Simulation summary

monoclinic FeCr2Se4 [C2/m, monoclinic], (010) biaxial strain, ε = -1.5% by PBEsol => density of states within about 0.2 eV of the Fermi energy 0.833 states/eV per atom
SrCa2F6 [P-3m1], -3.6% biaxial strain in the (0001) plane, other dimensions held by PBE+D3(BJ) => calculated smallest direct gap 7.807 eV
hexagonal SnSeTe [P63mc, hexagonal] by LDA (remark: doubtful: it includes the strain energy of another functional's geometry) => E_form -0.06 eV atom⁻¹
cubic dititanium carbide, (001) biaxial strain, ε = -3% by SevenNet-0 (machine-learned potential) => E_strain 14.15 meV per atom, average in-plane normal stress (+ tensile, − compressive) -5.800 GPa
trigonal ordered In0.5Ga0.5Sb [P3m1, trigonal], (0001) biaxial strain, ε = +1% by rSCAN => E_strain 1.918 meV per atom, average in-plane normal stress (+ tensile, − compressive) 0.996 GPa
tetragonal PbSnSeTe [P4/mmm, tetragonal], (001) biaxial strain, ε = +3% by PBE => E_strain 17.94 meV per atom, average in-plane normal stress (+ tensile, − compressive) 2.873 GPa
hexagonal indium monotelluride (InTe) [P-6m2, hexagonal] by LDA => frequency of the lowest Γ-point optical mode (negative values denote imaginary frequencies) 23.12 cm^-1
monoclinic HfWZr2Si4 [Pm, monoclinic], lattice fixed to that of HfWTi2Si4 by PBEsol => density of states within about 0.2 eV of the Fermi energy 0.464 states/eV per atom
GeSnO3 [Amm2] by MACE-MPA-0 (machine-learned potential) (remark: without LO-TO splitting) => highest phonon wavenumber at q = 0 (without LO–TO splitting) 671 cm^-1
alpha-gallium phosphate [P3121, trigonal], (0001) in-plane biaxial strain of +1.5%, no out-of-plane cell relaxation by SevenNet-0+D3(BJ) (machine-learned potential) => E_strain 1.433 meV per atom, average in-plane normal stress (+ tensile, − compressive) 1.138 GPa
MoSeTe, nanosheet by PBEsol (remark: doubtful: it includes the strain energy of another functional's geometry) => E_form -0.43 eV atom⁻¹
tetragonal HfTaO4 [I41/a, tetragonal] by MACE-MPA-0 (machine-learned potential) => atomic volume 11.3 Å3/atom